Calculated properties

| formula | case | functional | remark | result |
|---|---|---|---|---|
| Al(CH3)2 adsorbed on Al-terminated Al3Ti(110) precovered with 10.0 Cl per nm² | 1.4 nm² cell | optB88-vdW//rev-vdW-DF2 | the same calculation in rev-vdW-DF2 missed its lab check on clean surfaces; the surface itself rearranges; the layer rearranges into a lower form than its reference; an adsorbed state may be short-lived; may include a further rebuilding of the surface | formation energy E_f with respect to solid aluminum and gaseous CH4 and H2 0.05 eV |
| SiH2I adsorbate on the Si-terminated (011) surface of IrSi (axis setting b < a < c) precovered with 8.9 Cl atoms per nm² | supercell area of 1.57 nm² | rev-vdW-DF2 | this method missed its lab check on clean surfaces | ΔE_form with SiH4, HI and H2 gases as the energy reference -2.21 eV |
| H interstitial near the SiO2/GaN(1-100) interface | 0.1 Å into the amorphous SiO2 from interface 1, bonded to 1 N at charge +1, bonded to 1 N at charge -1, Fermi level at the VBM of GaN, against H2 molecules | HISS | one site in one model; its depth differs with its charge; not checked against measurements | ΔEf, charge state +1 -2.34 eV |
| Hf(NH2)CpCl2 adsorbed on Hf/N-terminated HfN(100) | - | rev-vdW-DF2 | this method missed its lab check | formation energy referenced to solid Hf and gas-phase CH4, HCl, NH3 and H2 -2.38 eV |
| COOH adsorbed on CO-precovered Mo(110) with 10.7 CO per nm² | supercell area of 1.12 nm² | r²SCAN+rVV10//rev-vdW-DF2 | the same calculation in rev-vdW-DF2 missed its lab check on clean surfaces | ΔE_form with H2O, CH4 and H2 gases as the energy reference 1.32 eV; change in adsorption energy relative to the clean surface (positive = weaker binding) 0.72 eV |
| O interstitial near the SiO2/4H-SiC(11-20) interface | d = 0.6 Å into a-SiO2 (interface 1), coordination 2 Si for charge +2 and 2 Si for charge -2, Fermi level at the 4H-SiC valence-band maximum, μ from O2 molecules | HSE | one site in one model; the defect moves or rebonds away from this site; not checked against measurements | ΔEf, charge state +2 -3.56 eV; ΔEf, charge state +1 -2.34 eV; ΔEf, charge state 0 -1.51 eV |
| atomic H adsorbed on Si-terminated C54-TiSi2(111) precovered with 17.6 H per nm² | supercell area of 1.36 nm² | r²SCAN+rVV10//rev-vdW-DF2 | the same calculation in rev-vdW-DF2 missed its lab check on clean surfaces; the surface itself rearranges; the layer has a lower arrangement that the search missed; the search may have missed a lower arrangement of the layer; may include a further rebuilding of the surface | ΔEf (vs. H2(g)) -0.28 eV; change in adsorption energy relative to the clean surface (positive = weaker binding) 0.03 eV |
| CCCHCHCH ring adsorbed on Ir(100) | - | RPBE//rev-vdW-DF2 | the same calculation in rev-vdW-DF2 missed its lab check | formation energy referenced to gas-phase CH4 and H2 6.35 eV |